Crystal; Symmetry; Method; Remark; Energy relative to the Fmm2 order with 100% unlike pairs [meV/atom]
Au3Ba8Cu3Zn2; No. 1; HSE06; doubtful: it includes the strain energy of another functional's geometry; 3.639